DFT results

We ran rev-vdW-DF2 on an ordered monolayer of the thiol C11H22S (R-SH → RS* + ½ H2, R = undec-10-enyl) on Ni(111) (clean surface) (molecules packed at 4.81 per nm², 1 to a cell) (remark: not checked against measurements; uncertain by about 0.2 μB) and found that its adsorption-induced change in the spin magnetic moment of the ferromagnetic slab is -0.5 μB per molecule.